Within r²SCAN on r²SCAN+rVV10 geometries, a C atom (in C8H10O2Ru; bonded to 3 C and Ru; one of 2 alike) of the adsorbed product of the step Ru(dmbd)(CO)3 → Ru(dmbd)(CO)2* + CO* (dmbd = 2,3-dimethylbutadiene) on bare Co(0001) (coverage 1.19 per nm²) (remark: the product may have lower forms) is found to have a ground-state Bader charge of C of -0.11 e. The removal of one surface atom as AlF(g) on F-covered Al(111) at a coverage of 4.8 F atoms/nm², starting from the clean surface (0.83 nm² cell) was studied in rev-vdW-DF2//r²SCAN+rVV10 (remark: not checked against measurements; a rebuilt layer, which a real surface needn't reach; an upper bound), where its energy cost of removal at the easiest site found, with any ligands abstracted from the surface equals 2.43 eV. The reaction SiH2(g) + H* → SiH3* (insertion in a surface bond) at a surface Ge atom next to Ge on hydrogen-terminated Si(001)-2×1 surface (2.36 nm² cell) was studied in rev-vdW-DF2//r²SCAN+rVV10 (remark: not checked against measurements; a structure isn't fully relaxed), where its E_rxn (product vs. separated reactants) equals -2.88 eV. The reaction Hf* + F* + HCOOH(g) → Hf(HCOO)* + HF(g) at a top Hf atom (originally bonded to 6 F) on a-HfF4 (1.39 nm² cell) was studied in rev-vdW-DF2//r²SCAN+rVV10 (remark: not checked against measurements; one site of one small amorphous model), where its reaction energy of the ligand's uptake equals -0.23 eV. Within r²SCAN+rVV10//rev-vdW-DF2, the elementary step CHCHCHCHCHCHO* + * → CHCHCHCHCHCO* + H* on Rh(111) (remark: not checked against measurements; the slab's lower magnetic state isn't used) is found to have a reaction energy with each species adsorbed separately of -0.37 eV. Within r²SCAN+rVV10, the reaction Si-O + NH3 → Si-NH2 + H-O of one molecule with one Si-O bond in amorphous SiO2 of ordinary density, built by bond switching (at one 1.63 Å bond picked for a low transition state, with the attacked Si bonded to 4 O, and the leaving O to 2 Si at an angle of 131° to the bond) (remark: the glass is a bond-switching model) is found to have a theoretical E_g (Γ point, unreacted cell without the molecule) of 6.28 eV, a theoretical cell bandgap at the Γ point with the molecule adjacent, prior to reaction of 5.76 eV, a theoretical electronic gap of the cell at k = 0 in the transition state (TS) of 4.93 eV and a theoretical supercell band gap at Γ in the product state of 4.69 eV. Within PBEsol on HSE06 geometries, hydrogen in an interstitial position paired with a silicon-on-carbon antisite defect (H_i–Si_C) in 4H-SiC (4H polytype, charge 0, spin 1/2, on the hexagonal site of C, about Cs symmetry, nucleus: Si with 1 H at 1.66 Å and 4 Si at 2.15 to 2.19 Å, part of the defect, 1.66 Å from the atom with the most spin) (remark: this charge is never the stable one; the isotropic part lacks core polarization) is found to have an isotropic hyperfine constant a(²⁹Si) of -49.3 MHz and a ²⁹Si anisotropic hyperfine parameter b (with A∥ = a + 2b) of -10.2 MHz. One H2 molecule in hydrogenated amorphous silicon nitride (a-SiN:H, 20 at.% H, Si44N62H26 supercell) (at one cell's lowest site, centred 2.2 Å from the nearest atom of the undisturbed glass, closest contact H to H 2.15 Å) was studied in rev-vdW-DF2 on r²SCAN+rVV10 geometries (remark: not checked against measurements; the glass is a bond-switching model), where its incorporation energy E_inc (free-gas reference, negative means bound) equals 0.04 eV. Within RPBE, NH2 adsorbate on TiN(111) with a mixed O/O-H termination (2:1) that completely fills the next-layer N sites (coverage 1.08 per nm², reacted: NH3 (with H from the surface, unbound)) (remark: not checked against measurements; an idealized termination; other products may be lower) is found to have a reactive chemisorption energy, gas-phase reference (negative = exothermic) of -3.16 eV. SiH4 adsorbed on Si(100)-(2×1), with one H on each dimer atom (coverage 0.85 per nm², intact) was studied in CCSD(T)-corrected RPA+rSE//r²SCAN+rVV10 (remark: not checked against measurements), where its E_ads (negative for stable adsorption) equals -0.21 eV. gaseous Ga(EtCp) (name: (ethylcyclopentadienyl)gallium) was studied in CCSD(T)//ωB97X-D3(BJ) (remark: not checked against measurements), where its vertical ionization potential equals 8.49 eV and its adiabatic ionization energy equals 7.95 eV. a ferroelectric Pca2_1 Hf0.5Zr0.5O2(111) film sandwiched between Ru(0001) electrodes under short-circuit conditions (6 cation planes thick, ordered alloy, hcp Ru strained to fit the film, abrupt single-domain model, polarization counted from cubic fluorite, with Ta in place of all the outermost cations and 1/2 O added for each outermost cation at its top interface, at the bottom electrode) was studied in PBEsol on r²SCAN+rVV10 geometries (remark: the same calculation in r2SCAN+rVV10 missed its lab check; includes any change in the interface's bonding), where its n-type SBH difference between polarization states (away from minus toward the electrode) equals -0.30 eV. Within transition-state theory on r²SCAN+rVV10, the reaction [C3H8N]* + HfCp(NMe2)3 → NMe2* + [C3H8N]Hf(C5H5)(NMe2)2* (HfCp(NMe2)3 = (cyclopentadienyl)tris(dimethylamido)hafnium) at a full inhibitor layer of trimethylamine (bound by NMe3 → C3H8N* + ½ H2; 3.2 per nm²) on Ru(0001) (clean surface) (1.57 nm² cell, gas at 10 Pa) (remark: not checked against measurements; an unconfirmed saddle; with estimated vibrations) is found to have a log10 of the prefactor of the reaction from the adsorbed state in s⁻¹ at 250 °C of 8.4 and a log10 of the forward rate constant from the adsorbed state (s⁻¹) at 250 °C of -13.6. P21/c HfO2 co-doped with 6.25% Y and 6.25% Sc on the cation sublattice, charge-compensated by vacancies on 3.12% of O sites (stress-free, one quasi-random Hf28Y2Sc2O62 cell) was studied in DFT-r2SCAN (remark: not checked against measurements), where its relative energy with respect to the ferroelectric Pca2_1 phase equals -51.0 meV per formula unit. Within r²SCAN+rVV10, the reaction O-SiH2I* + H2O → O-SiH2(OH)* + HI (co-reactant's ligand exchange; following O-H* + SiH2I2 → O-SiH2I* + HI; the grafted Si is bonded to one O of the surface) on amorphous InGaZnO4 with 6.9 OH/nm² (1.16 nm² cell) (remark: this method missed its lab check on barriers; a higher saddle may lie on the way; a lower path may exist; one patch of a glass that a learned potential made) is found to have an activation energy from an intermediate of 1.02 eV, a saddle-point energy relative to the separated reactants of -0.11 eV, an E_a,rev (from an intermediate) of 1.42 eV and an overall barrier height, largest energy difference between any state and a later, higher one, counting desorption of 1.52 eV. The reaction N-H* + Ru(tmm)(CO)3 → N-Ru(CO)3(tmm·H)* (Ru(tmm)(CO)3 = tricarbonyl(trimethylenemethane)ruthenium) at a full inhibitor layer of 2,2,6,6-tetramethyl-3,5-heptanedione (enol) (bound by Hthd + NH2* → C11H19O2* + NH3; 1.7 per nm²) on amorphous Si3N4 with 4.3 NH2 and 4.3 NH per nm² (1.16 nm² cell) was studied in HSE06-D3(BJ)//r²SCAN+rVV10 (remark: not checked against measurements; from a constrained structure, not a true saddle; its edge-sharing tetrahedra may be unusually reactive; one patch of a glass that a learned potential made; the slab has a lower form), where its E_TS − E(separated reactants) equals 4.12 eV, its activation barrier from the adsorbed state equals 4.63 eV and its E_TS(inhibited) − E_TS(uninhibited), each at its best site equals 3.77 eV. An ordered monolayer of the carboxylic acid C12H24O3 (R-COOH → RCOO* + ½ H2, R = 11-hydroxyundecyl) on adsorbate-free Mo(110) surface (4.77 molecules per nm², 1 per cell) was studied in rev-vdW-DF2 (remark: not checked against measurements), where its substrate workfunction (WF) before SAM deposition equals 4.83 eV. monoclinic (P21/c) Hf0.5Zr0.5O2 with Sn on 6.25% of the cation sites (clamped to the polar phase's (001) plane at +2% biaxial strain, in its own lowest orientation, one quasi-random Hf15Zr15Sn2O64 cell) was studied in r²SCAN+rVV10, where its monoclinic cell angle equals 99.3 °, its average volume per cation equals 34.85 Å3 and its mean in-plane stress (tensile positive) equals 0.0 GPa. Within LAK on r²SCAN geometries, an In atom (bonded to 6 O; to 5 O without the defect; 3.08 Å from the defect) at interstitial H (charge +1; as a hydroxyl; nearest metals In at 2.5 Å, In at 2.6 Å, Zn at 2.8 Å, In at 3.1 Å and Ga at 3.3 Å) in non-crystalline In–Ga–Zn oxide with [In]:[Ga]:[Zn] = 10:1:1 (remark: such values missed their lab check, which had only other elements; a learned potential made the glass; the sign means little, as η is near 1) is found to have a ¹¹⁵In NMR quadrupolar coupling parameter C_Q of 233 MHz. Within ωB97X-D3(BJ), the pre-reactive complex for gas-phase ligand exchange between MoO2F2 and Al(C2H5)3 to form MoO2(C2H5)F and Al(C2H5)2F (singlet) is found to have an entropy relative to the separated reactants at 298 K and 1 bar of -193.1 J/(mol K), an internuclear distance R(O–Al) of the additional bond between the two reactant fragments of 1.95 Å, a Mayer bond order for the additional inter-reactant O-Al bond of 0.46 and a sum of Hirshfeld atomic charges Σq over the fragment from reactant 1 of 0.08 e. A hydrogen-on-oxygen substitution (H_O) in ordered Hf0.5Zr0.5O2 [Cmmm, No. 65] (on the 4g site with 1 Hf + 2 Zr neighbours at a mean 2.10 Å) was studied in DD-RSH-CAM (remark: the carriers may be the host's own; this method missed its lab check on levels), where its 0–0 transition energy for hole capture starting from charge state 0 equals 5.63 eV, its lattice relaxation energy for hole capture by the 0 charge state equals 1.17 eV, its mean energy of the phonons coupled to hole capture by a centre of charge 0 equals 73 meV, its Huang–Rhys factor (lower bound) for hole capture in the 0 charge state equals 15.9, its classical activation barrier to radiationless hole capture at a centre of charge 0 equals 4.27 eV and its emission maximum assuming radiative hole capture by a center of charge 0 equals 4.46 eV. the reaction Ru(Me-amd)2* → Ru(Me-amd)* + Me-amd* on Al-terminated RuAl(100) (Me-amd: N,N'-dimethylacetamidinate) was studied in r²SCAN+rVV10//rev-vdW-DF2 (remark: this method puts whole depositions too far uphill), where its reaction energy with each species adsorbed separately equals 0.10 eV. Within PBEsol on HSE06 geometries, a vacancy of Ga next to interstitial H in wurtzite GaN [P63mc] (charge -1, spin 1/2, about C1 symmetry, nucleus: N with 3 Ga at 1.93 to 1.94 Å, with the most spin) is found to have a ¹⁴N isotropic hyperfine coupling constant of 21.9 MHz, a ¹⁴N dipolar HFCC A_dip (A∥ = A_iso + 2A_dip) of 27.4 MHz, a C_Q(¹⁴N) of 2.20 MHz and a local spin population from Voronoi analysis of 0.601 electrons. dissociative electron attachment to gas-phase SiHBrI2 yielding SiHI2⁻ + Br was studied in PBE0-D3(BJ)//ωB97X-D3(BJ) (remark: not checked against measurements), where its thermochemical threshold at 0 K equals 1.01 eV. A vacancy on the oxygen sublattice paired with a titanium-on-hafnium substitution (V_O–Ti_Hf) in monoclinic HfO2 (charge -2, spin 1, on the O site with 4 Hf at a mean 2.20 Å, about C1 symmetry, nucleus: Hf with 7 O at 2.04 to 2.27 Å, 3.37 Å from the atom with the most spin) was studied in DFT-HSE06 (remark: hardly checked against measurements for such a metal; the isotropic part lacks core polarization), where its principal component of A(¹⁷⁷Hf) with the smallest absolute value equals 3.08 MHz, its ¹⁷⁷Hf HFC principal value A_ii (second largest in magnitude) equals 3.48 MHz and its hafnium-177 hyperfine interaction tensor eigenvalue farthest from zero equals 3.60 MHz. the gas-phase dissociation CF3CH2OH⁻ (in loosely held pieces) → CF3 + CH2OH⁻ (parent molecule: 2,2,2-trifluoroethanol) was studied in ωB97M-V//ωB97X-D3(BJ) (remark: not checked against measurements; the ion is at best metastable), where its dissociation energy at 0 K equals 4.02 eV. gaseous AlH3(thf) (name: trihydrido(tetrahydrofuran)aluminium) was studied in B2GP-PLYP-D3(BJ)//ωB97X-D3(BJ) (remark: not checked against measurements), where its vertical ionization potential equals 9.70 eV and its adiabatic ionization energy equals 8.35 eV. wurtzite GaN with 8.33% Y on the cation sublattice ((0001) film at +1% biaxial strain, one quasi-random Ga44Y4N48 cell) was studied in DFT-r2SCAN (remark: not checked against measurements), where its k_t^2 equals 4.3 %. An Al atom (bonded to 5 O at 1.81 to 1.96 Å; 6.6 Å into the amorphous Al2O3 from the interface) in a stack of Al2O3/Ga-terminated GaAs(001) was studied in HSE06 ΔSCF (remark: atoms' shifts narrowly missed their lab check; one small model of the interface; the frozen core made Al's shifts 12% off in test molecules), where its Al 2p chemical shift from the average binding energy in the bulk-like region of the amorphous Al2O3 equals 0.40 eV. the gas-phase reaction CoCp(CO)2 + HF → CoF(CO)2 + CpH was studied in transition-state theory on r²SCAN-D4//PBE0-D3(BJ) (remark: not checked against measurements; the saddle lies below the separated products; a ground state's spin is unsure; the products need a change of spin; the barrier from the reactants' complex may be much higher), where its log10(k_obs/s⁻¹) under pseudo-first-order conditions, 100 Pa co-reactant, 200 °C equals -10.9, its log10(k_obs/s⁻¹) under pseudo-first-order conditions, 100 Pa co-reactant, 300 °C equals -8.5 and its log10(k_obs/s⁻¹) under pseudo-first-order conditions, 100 Pa co-reactant, 400 °C equals -6.8. Within scalar-relativistic r²SCAN, an isolated pair of neutral I and Ba atoms (lowest electronic state found, positive if the Ba end is positive) is found to have a dipole moment with the atoms 0.8 Å apart of -0.44 D, a dipole moment with the atoms 0.9 Å apart of 0.83 D, a dipole moment with the atoms 1 Å apart of 1.23 D, a dipole moment with the atoms 1.1 Å apart of 1.61 D, a dipole moment with the atoms 1.2 Å apart of 2.36 D and a dipole moment with the atoms 1.3 Å apart of 0.44 D. the Σ27 (552)[1-10] symmetric tilt grain boundary in bcc Ta was studied in DFT-r2SCAN (remark: not checked against measurements), where its bulk W_sep on the GB planes equals 5.66 J/m2.